{"compound": "SrHfSeS₂", "space_group": "Pnma, #62", "method": "r2SCAN+rVV10, averaged at 300 K", "mean hole effective mass mh* [m₀]": 0.51}
{"compound": "ZrBrCl₄", "space_group": "P1̄, #2", "method": "r2SCAN, averaged at 300 K", "mean hole effective mass mh* [m₀]": 25.40}
{"compound": "GaSbO₄", "space_group": "I4₁md, #109", "method": "r2SCAN, averaged at 300 K", "mean hole effective mass mh* [m₀]": 1.57}
{"compound": "LiBaP", "space_group": "P213", "method": "r2SCAN+rVV10, averaged at 300 K", "mean hole effective mass mh* [m₀]": 1.23}
{"compound": "Na₂AuSb", "space_group": "Cmcm, #63", "method": "r2SCAN+rVV10, averaged at 300 K", "mean hole effective mass mh* [m₀]": 0.34}
{"compound": "BaZnO₂", "space_group": "P3₁21, #152", "method": "PBE, averaged at 300 K", "mean hole effective mass mh* [m₀]": 5.46}
{"compound": "SiPCl", "space_group": "Pmn2₁, #31", "method": "r2SCAN+rVV10, averaged at 300 K", "mean hole effective mass mh* [m₀]": 1.59}
{"compound": "WMoO6", "space_group": "Pm", "method": "r2SCAN+D4, averaged at 300 K", "mean hole effective mass mh* [m₀]": 1.81}